DFT results

According to r²SCAN+SOC, bismuth on the indium site (Bi(In)) in rocksalt InTe (on 1 of 16 sublattice sites) (remark: doubtful: it includes the strain energy of another functional's geometry) has a substitution energy of 0.6 eV.

According to GGA-PBEsol, lead on the antimony site (Pb(Sb)) in cubic Mn2TiSb [Fm-3m, No. 225] (on 1 of 8 sublattice sites) has a unit cell dimension a of 6.012 Å, a mean distance between the dopant and its 8 nearest neighbours of 2.645 Å and a volume change per atom of 0.876 %.

At the HSE level, a neutral nickel-on-lanthanum antisite (Ni(La)) in tetragonal Ni4La2MgGe3 [P-4m2, No. 115] (supercell of 30 atoms) shows a density of states N(E) averaged over approximately EF ± 0.4 eV of 0.468 states/eV per atom.

At the r²SCAN+D4+SOC level, the (110) surface of Rb2LiAlH6 [Fm-3m] (11.3 Å film) shows an ionization potential of 4.5 eV.

At the HSE level, orthorhombic K2BC3N3 [Fdd2, No. 43] shows a unit cell dimension a of 10.82 Å, a unit cell dimension b of 13.49 Å and a lattice constant c of 9.029 Å.

According to r²SCAN, cubic ZnCuAuHf [F-43m, No. 216] has a unit cell dimension a of 6.343 Å, a D_calc of 13.13 g/cc, a mean nearest-neighbour distance of 2.747 Å and a minimum nearest-neighbour distance of 2.747 Å.

According to HSE, the (100) face of tetragonal MgC2 [P42/mnm, No. 136] (d_slab = 3.9 Å) has a calculated VBM–CBM gap of 4.6 eV.

At the r²SCAN level, the (100) face of tetragonal IrCs2Cl4Br2 [I4/mmm, No. 139] (d_slab = 3.7 Å) shows an electron affinity of 5.8 eV.

According to GGA-PBEsol, platinum on the iron site (Pt(Fe)) in tetragonal Ir7Fe [I4/mmm, No. 139] (on 1 of 4 sublattice sites) has a unit cell dimension a of 5.392 Å, a lattice constant c of 7.626 Å, a mean distance between the dopant and its 12 nearest neighbours of 2.733 Å and a volume change per atom of 0.678 %.

According to r²SCAN, chlorine on the oxygen site (Cl(O)) in monoclinic Cs2TeO2F4 [C2/m, No. 12] (on 1 of 8 sublattice sites) has a substitution energy of 0.9 eV.

At the PET-MAD-S 1.6 (machine-learned potential) level, the (11-20) face of rhombohedral Pb2HgSr4 [R-3m, No. 166] (d_slab = 8.5 Å) shows a surface formation energy of 0.6 J/m^2.

At the DFT-LDA level, hexagonal ZrHfN2 [P-6m2, No. 187] shows a density of states N(E) averaged over approximately EF ± 0.4 eV of 0.258 states/eV per atom.

At the DFT-LDA level, tetragonal Ti2MgO4 [I41/amd, No. 141] shows a density of states N(E) averaged over approximately EF ± 0.4 eV of 0.584 states/eV per atom.

At the r²SCAN level, silver on the tellurium site (Ag(Te)) in α-TeO2 (on 1 of 16 sublattice sites) shows a substitution energy of 4.5 eV.

At the r²SCAN+SOC level, a neutral native indium interstitial (In(i)) in triclinic In2Sr8P [P-1, No. 2] (33-atom supercell, referenced to the pure elements) (remark: doubtful: it includes the strain energy of another functional's geometry) shows a defect formation enthalpy ΔHf of -0.8 eV.

According to r²SCAN, Be substituting for Al (site 1 of 2) in D022 NbAl3 [I4/mmm] (16.7% Be) has a density of states N(E) averaged over approximately EF ± 0.4 eV of 0.298 states/eV per atom.

According to HSE, cubic NbLi3O4 [I-43m, No. 217] has a calculated largest gap near EF of 5.521 eV and a calculated electronic gap between occupied and empty levels of 5.521 eV.

At the HSE12 level, gallium on the vanadium site (Ga(V)) (4-fold site) in tetragonal VSc2O5 [I-4, No. 82] (on 1 of 5 sublattice sites) (remark: doubtful: the run may have ended in a false, metastable or unconverged electronic or spin state) shows a calculated largest gap near EF of 2.688 eV and a calculated electronic gap between occupied and empty levels of 0.000 eV.

According to GGA-PBEsol, trigonal Zn3Cu2Ni [P-3m1, No. 164] has a density of states N(E) averaged over approximately EF ± 0.4 eV of 0.349 states/eV per atom.

At the r²SCAN level, antimony on the germanium site (Sb(Ge)) in tetragonal HfGeO4 [P-421m, No. 113] (on 1 of 4 sublattice sites) shows a substitution energy of 2.0 eV.

According to DFT-LDA, tetragonal YLa2Mg [P4mm, No. 99] has a density of states N(E) averaged over approximately EF ± 0.4 eV of 1.340 states/eV per atom.

According to SG4, aluminum on the tin site (Al(Sn)) in tetragonal Sn2V5Ti [P-4m2, No. 115] (on 1 of 8 sublattice sites) has a density of states N(E) averaged over approximately EF ± 0.4 eV of 1.401 states/eV per atom.

At the HSE level, a neutral Ba vacancy in BaMg11Zn [C2/m] (52-atom cell, from the pure elements) (remark: doubtful: it includes the strain energy of another functional's geometry) shows a defect formation enthalpy ΔHf of 2.7 eV.

At the r²SCAN+D3(BJ) level, a neutral molybdenum vacancy (V(Mo)) (site 4 of 4) in trigonal Mo4S5Se3 [P3m1, No. 156] (36-atom supercell, referenced to the pure elements) shows a defect formation enthalpy ΔHf of 6.0 eV.